First-principles data

gaseous Se(NCO)2⁺, doublet, cation of: bis(isocyanato)selenium; ωB97X-D3(BJ); minimum center–ligand bond length r(Se–N) 1.738 Å; longest center-to-ligand Se–N distance 1.760 Å; N–Se–N interatomic angle 101 degrees